Within PET-OMat-S+D3(BJ) (machine-learned potential), CsPbBrCl2 perovskite [P4/mmm] (remark: doubtful: the cell and its end members may not have kept one structure) is found to have an alloy formation enthalpy from the Pm-3m parent compounds CsPbBr3 and CsPbCl3 of 1.828 meV/atom.

Within PET-MAD-S 1.6+D3(BJ) (machine-learned potential), Cs2Pb2BrCl5 [I4/mmm] (remark: doubtful: the cell and its end members may not have kept one structure) is found to have an alloy formation enthalpy from the Pm-3m parent compounds CsPbBr3 and CsPbCl3 of 0.786 meV/atom.

Cs2Pb2Br3Cl3 [Fmmm] was studied in PET-OMAD-S+D3(BJ) (machine-learned potential) (remark: doubtful: the cell and its end members may not have kept one structure), where its alloy formation enthalpy from the Pm-3m parent compounds CsPbBr3 and CsPbCl3 equals 1.428 meV/atom.